Calculated properties

Crystal	Symmetry	Functional	Remark	Result
In₂Sc₃Lu₂N₇	R3m	DFT-PBEsol	-	hole conductivity effective mass (directional harmonic mean) 0.413 mₑ; Hill-averaged shear modulus G_H 122.5 GPa; VRH Young's modulus 304.0 GPa; C11 386.7 GPa; C12 108.3 GPa
PtSeSO₈	Cm	rVV10	doubtful: two programs disagree under rVV10	hole conductivity effective mass (directional harmonic mean) 4.046 mₑ
Sn2PtSe5S	Cm	rVV10	-	hole conductivity effective mass (directional harmonic mean) 0.179 mₑ; Hill-averaged shear modulus G_H 18.19 GPa; VRH Young's modulus 46.69 GPa; highest Γ-point phonon frequency of the simulation cell 267.0 cm-1; mixing energy relative to Sn₂PtSe₆ and Sn₂PtS₆ in the P3̄1m structure 2.734 meV per atom; polycrystalline Poisson's ratio ν (Hill average) 0.283
Li₂Na₂K₄TeSe₃	Fmm2	r2SCAN+D4	doubtful	hole conductivity effective mass (directional harmonic mean) 0.907 mₑ
Ca₂BaSb₂	P3̄m1	DFT (r2SCAN)	-	hole conductivity effective mass (directional harmonic mean) 0.574 mₑ
LaInNa₂IBr₅	P1	DFT (r2SCAN)	doubtful	hole conductivity effective mass (directional harmonic mean) 2.418 mₑ
AgK₃Br₃I	Cm	hybrid DFT (HSE06)	doubtful	hole conductivity effective mass (directional harmonic mean) 4.544 mₑ
BeAg2I4	I-42m	DFT (LDA)	-	hole conductivity effective mass (directional harmonic mean) 0.562 mₑ
GdSeF	P4/nmm	DFT-PBEsol	-	hole conductivity effective mass (directional harmonic mean) 0.385 mₑ; Hill-averaged shear modulus G_H 51.26 GPa; VRH Young's modulus 131.0 GPa; C11 159.3 GPa; C12 69.10 GPa; C13 70.69 GPa
ordered Al₀.₈Ga₀.₂N	Immm	OFR2	-	hole conductivity effective mass (directional harmonic mean) 0.666 mₑ
AlCsSbH	R3m	DFT (r2SCAN)	doubtful	hole conductivity effective mass (directional harmonic mean) 0.286 mₑ
Pb₂GeSSe₂	Imm2	mBEEF	-	hole conductivity effective mass (directional harmonic mean) 0.171 mₑ
LiTiRhPb	F-43m	DFT (r2SCAN)	-	hole conductivity effective mass (directional harmonic mean) 0.839 mₑ
Rb₂H₂S	C2/c	TASK	doubtful	hole conductivity effective mass (directional harmonic mean) 3.712 mₑ
GaSeI	P2₁/m	SCAN	-	hole conductivity effective mass (directional harmonic mean) 1.015 mₑ
In₂BiCsBr₆	R3	AM05	-	hole conductivity effective mass (directional harmonic mean) 0.964 mₑ